First-principles data

Task: estimate the transition-state theory on optB88-vdW//r2SCAN+rVV10 result for the reaction Ru(tmm)(CO)3 → C7H5O3Ru* + H* (by C-H scission; Ru(tmm)(CO)3 = tricarbonyl(trimethylenemethane)ruthenium) at a full inhibitor layer of methanesulfonic acid (bound by MeSO3H → CH3SO3* + ½ H2; 5.7 per nm²) on bare Ru(0001) (1.57 nm² cell, gas at 10 Pa) (remark: not checked against measurements; a higher saddle may lie on the way; an inhibitor lifts off the surface, over an unknown barrier; assumes that the H is carried off; includes a rearrangement of the surface; the inhibitors move aside, over an unknown barrier; with estimated vibrations).
Answer: common logarithm of the net per-site reaction rate in s⁻¹ at 150 °C, competition from other reactions ignored -26.2, common logarithm of the net per-site reaction rate in s⁻¹ at 250 °C, competition from other reactions ignored -21.5 and common logarithm of the net per-site reaction rate in s⁻¹ at 350 °C, competition from other reactions ignored -18.2

Q: What does transition-state theory on rev-vdW-DF2//r2SCAN+rVV10 give for the reaction Si-H* + SiMe3(NMe2) → Si-NMe2* + SiHMe3 (SiMe3(NMe2) = (dimethylamino)trimethylsilane) on dimerized Si(100)-(2×1) slab bearing one NH2 per dimer along one side of the row and one H per dimer along the other (1.18 nm² cell, gas at 10 Pa) (remark: this method missed its lab check on sticking probabilities; a higher saddle may lie on the way; an unconfirmed saddle; from a constrained structure, not a true saddle; with estimated vibrations)?
A: The common logarithm of the net per-site reaction rate in s⁻¹ at 150 °C, competition from other reactions ignored is -16.2, the common logarithm of the net per-site reaction rate in s⁻¹ at 250 °C, competition from other reactions ignored is -13.8, the common logarithm of the net per-site reaction rate in s⁻¹ at 350 °C, competition from other reactions ignored is -12.2 and the common logarithm of the net per-site reaction rate in s⁻¹ at 450 °C, competition from other reactions ignored is -11.0.

Q: What does transition-state theory on HSE06-D3(BJ)//r2SCAN+rVV10 give for the reaction Mo(CO)6 → MoC6O6(NH2)* (in which the surface's Si-N bond parts, with what it took from the surface in brackets) at a full inhibitor layer of butylamine (bound by BuNH2 → C4H11N*; 1.7 per nm²), less one molecule per cell, on a-Si3N4 slab terminated by NH2 (4.3 nm⁻²) and NH (4.3 nm⁻²) (1.16 nm² cell, gas at 10 Pa) (remark: not checked against measurements; its edge-sharing tetrahedra may be unusually reactive; one patch of a glass that a learned potential made; the slab has a lower form; with estimated vibrations)?
A: The common logarithm of the net per-site reaction rate in s⁻¹ at 150 °C, competition from other reactions ignored is -9.2, the common logarithm of the net per-site reaction rate in s⁻¹ at 250 °C, competition from other reactions ignored is -7.8 and the common logarithm of the net per-site reaction rate in s⁻¹ at 350 °C, competition from other reactions ignored is -7.0.

Task: estimate the transition-state theory on HSE06-D3(BJ)//r2SCAN+rVV10 result for the reaction [C4H9O3P]H* + Hf(NMe2)4 → [C4H9O3P]Hf(NMe2)3* + HNMe2 (Hf(NMe2)4 = tetrakis(dimethylamido)hafnium) at a full inhibitor layer of butylphosphonic acid (bound by BuPO3H2 + OH* → PC4H10O3* + H2O; 3.4 per nm²), less one molecule per cell, on a-SiO2 (4.1 OH/nm²) (1.45 nm² cell, gas at 10 Pa) (remark: not checked against measurements; a chelated product may be lower; an upper limit; one patch of a glass that a learned potential made; the slab has a lower form; with estimated vibrations).
Answer: common logarithm of the net per-site reaction rate in s⁻¹ at 150 °C, competition from other reactions ignored 4.1, common logarithm of the net per-site reaction rate in s⁻¹ at 250 °C, competition from other reactions ignored 4.1 and common logarithm of the net per-site reaction rate in s⁻¹ at 350 °C, competition from other reactions ignored 4.0